Compound & Symmetry & Method & Mean atomic volume [Å^3/atom] \\
\hline
Bi5HgO5(NO3)4F3 & P1 & optB86b-vdW & 13.2 \\